{"compound": "Tl3PuSb2Se6", "space_group": "C2/m, #12", "method": "r²SCAN+rVV10", "heat of formation [eV/atom]": -0.7}
{"compound": "K3TlBr4", "space_group": "I4/mmm, #139", "method": "r²SCAN+rVV10", "heat of formation [eV/atom]": -1.7}
{"compound": "Ag3SnSe2S2", "space_group": "C2, #5", "method": "r²SCAN+rVV10", "heat of formation [eV/atom]": -0.2}
{"compound": "Li3Ca2MoO6", "space_group": "C2/m, #12", "method": "r²SCAN+U", "heat of formation [eV/atom]": -2.5}
{"compound": "Mg2Ag3Au3", "space_group": "Immm, #71", "method": "DFT-r2SCAN", "heat of formation [eV/atom]": -0.3}
{"compound": "Mg7Ga2Al2", "space_group": "C2/m, #12", "method": "DFT-r2SCAN", "heat of formation [eV/atom]": 0.0}
{"compound": "Sc3InO2", "space_group": "Pmmn, #59", "method": "DFT-r2SCAN", "heat of formation [eV/atom]": -2.3}
{"compound": "ErNiP", "space_group": "P63/mmc", "method": "DFT-r2SCAN", "heat of formation [eV/atom]": -1.4}
{"compound": "LaFe2Al9", "space_group": "I41/amd, #141", "method": "DFT-r2SCAN", "heat of formation [eV/atom]": -0.3}
{"compound": "Rb4CaF5", "space_group": "I4/m, #87", "method": "DFT-r2SCAN", "heat of formation [eV/atom]": -3.0}
{"compound": "Sr2PtCuGa4", "space_group": "Amm2, #38", "method": "DFT-r2SCAN", "heat of formation [eV/atom]": -0.6}
{"compound": "Mg2NbCo5B2", "space_group": "P4/mbm, #127", "method": "DFT-r2SCAN", "heat of formation [eV/atom]": -0.1}
{"compound": "Nd(NH2SO3)3·2H2O", "space_group": "P-1", "method": "r²SCAN+rVV10", "heat of formation [eV/atom]": -1.3}
{"compound": "YSnSe", "space_group": "P4/nmm, #129", "method": "r²SCAN+rVV10", "heat of formation [eV/atom]": -1.4}
{"compound": "CsFePaO5", "space_group": "C2/c", "method": "r²SCAN+U", "heat of formation [eV/atom]": -2.5}
{"compound": "Ti3Co2Cu", "space_group": "P4/mmm, #123", "method": "DFT-r2SCAN", "heat of formation [eV/atom]": -0.3}